Calculated properties

GeO₁₆Zr₇ (No. 1) by DFT-r2SCAN => bulk modulus B_0 193 GPa